Q: What does PBE give for the (11-20) surface of MoP [P-6m2] (4.9 Å film)?
A: The work function Φ is 4.75 eV.

Task: estimate the LDA+SOC result for a sheet of 1T-PtSe2 [P-3m1] (3 layers) (remark: doubtful).
Answer: work function Φ 4.87 eV

Q: What does PBEsol give for a (010)-oriented surface of Al3 Ni2 Pt1 [Cmmm] (d_slab = 6.2 Å)?
A: The work function Φ is 4.75 eV.

Q: What does PBE give for a (110)-oriented surface of α-Fe (d_slab = 10.0 Å)?
A: The work function Φ is 4.85 eV.
In experiments on it, the work function is 5 eV (single crystal, (110) face).

Q: What does RPBE give for a (010)-oriented surface of Al1 Ga2 Sb3 [Imm2] (d_slab = 6.5 Å)?
A: The work function Φ is 4.52 eV.

Q: What does PBEsol give for a (110)-oriented surface of rock-salt NiO (d_slab = 8.7 Å) (remark: not the ground state)?
A: The work function Φ is 4.87 eV.
In the lab, NiO (Fm-3m) shows a work function of 6.3 eV (photoemission spectroscopy).

Task: estimate the PBEsol result for a (110)-oriented surface of Cu1 O2 Zn1 [Pmma] (d_slab = 3.9 Å).
Answer: work function Φ 5.20 eV

Q: What does r2SCAN give for the (11-20) surface of AgIn [P-6m2] (6.5 Å film)?
A: The work function Φ is 4.13 eV.